Mo1 S2 Te2 W1 in Pm, #6, two-dimensional (2D) nanosheet, 1 monolayer
functional: optB86b-vdW
remark: doubtful
ionisation energy: 5.15 eV

C1 N2 Nb4 in I4/mmm, #139, (100) facet, t_film = 11.1 Å
functional: r2SCAN meta-GGA
remark: doubtful: it includes the strain energy of another functional's geometry
specific surface energy: 1.72 J m⁻²

ZrSn2Se6, sheet
functional: DFT (PBE)
remark: doubtful: the gap is so narrow that the bands may be inverted
harmonic mean of the directional hole effective masses: 0.224 mₑ

bcc W, (110) facet, t_film = 6.7 Å
functional: DFT (PBEsol)
average DOS within approximately ±0.2 eV of the Fermi level: 0.888 states/eV per atom